First-principles data

crystal	space group	case	functional	remark	CBM effective mass [m₀]
Cd3Zn5S5Se3	Cm	uniaxial [010] strain of +0.8%	PBE	-	0.12
GaB2N2P	P3m1	-	PBEsol	-	0.42
Cd2Bi2Se5	P-3m1	-	rev-vdW-DF2	doubtful: the gap is so narrow that the bands may be inverted	0.09
CrBr3 (chromium(III) bromide)	R-3	-0.5% isotropic strain within the (0001) plane	r²SCAN+rVV10	-	1.93
CdZnAsI	P3m1	-	PBEsol+D3(BJ)	-	0.09
CdHgZnTe3	P3m1	-	SCAN	-	0.03
Li2GeO3 (lithium metagermanate)	Cmc21	+1% isotropic strain within the (010) plane	r²SCAN	-	0.53
WMoSe4	P-6m2	-0.8% isotropic strain within the (0001) plane	PBE+D3(BJ)	-	0.47